Computed values

HSE06 predicts that VPdGa intermetallic in P-62m has a V/N of 15.2 Å^3/atom. PBEsol predicts that calcium magnesium phosphide (CaMg5P4) in P-3m1 (remark: without LO-TO splitting) has a highest-frequency Γ mode without LO–TO splitting of 344 cm-1. r2SCAN predicts that wurtzite zinc sulphide (+6.75% [0001]/[11-20] shear strain) has a ΔE vs. the undeformed cell of 8.270 meV per atom and a shear component of the stress tensor of 1.994 GPa. AM05 gives In2Ga2AlP5 in R3m a me* of 0.10 mₑ.